Computed values

formula	system	method	remark	quadrupole coupling C_Q of ⁷¹Ga [MHz]
amorphous Ga-Zn oxide (Ga:Zn = 2:1)	Ga atom (bonded to 4 O at 1.82 to 1.90 Å) (the 3rd highest in coupling of 4 such), defect-free, quenched sample 7	HSE06 on r²SCAN geometries	such values missed their lab check; a learned potential made the glass	13.4